| Crystal | Space group | Case | Functional | Remark | Result |
|---|---|---|---|---|---|
| single W atom adsorbed on Ru(0001) at a biaxial strain of −1.5% | - | - | r2SCAN+rVV10 | not checked against measurements | hopping diffusion barrier E_hop along the lowest-barrier direction 0.651 eV |
| baddeleyite-type hafnium(IV) oxide | - | O self-interstitial, N↑ − N↓ equivalent to 1 μB at q = -1 and 0 μB at q = -2 | HSE06 | one charge is never the lowest (negative U); such values missed their lab check | reorganization energy in charge state -1, from the optimized geometry of charge state -2 1.55 eV; dimensionless Huang–Rhys coupling constant S for the defect relaxing in charge state -1 from its charge -2 geometry 54; effective harmonic phonon energy of the q = -1 potential energy curve in the -1/-2 configuration coordinate diagram 25 meV; reorganization energy in charge state -2, from the optimized geometry of charge state -1 1.92 eV; dimensionless Huang–Rhys coupling constant S for the defect relaxing in charge state -2 from its charge -1 geometry 63; effective harmonic phonon energy of the q = -2 potential energy curve in the -1/-2 configuration coordinate diagram 27 meV |
| hydrogen-passivated Ge(100)-2×1 surface with one hydrogen atom on each dimer atom | - | etch step (*Ge)2(*GeH)GeH + HCl(g) → (*Ge)(*GeH)GeHCl + *GeH (HCl breaking the Ge-Ge back bond), cell area 1.28 nm² | transition-state theory on HSE06-D3(BJ)//r2SCAN+rVV10 | r2SCAN+rVV10 missed its lab check on barriers; a lower path may exist | log₁₀[r(1 Torr, 25 °C)/s⁻¹] for reaction from the gas phase (r per free site) -17.2; log₁₀[r(1 Torr, 250 °C)/s⁻¹] for reaction from the gas phase (r per free site) -8.4; log₁₀[r(1 Torr, 600 °C)/s⁻¹] for reaction from the gas phase (r per free site) -3.6; log₁₀ of the surface reaction rate constant k (s⁻¹) from the adsorbed state at 25 °C -11.9; log₁₀ of the surface reaction rate constant k (s⁻¹) from the adsorbed state at 250 °C -1.6 |
| h-boron nitride | P63/mmc | Y substituting for B | HSE06 | - | maximum stable charge state, q_max 1 e; lowest value of q among the stable charge states -1 e |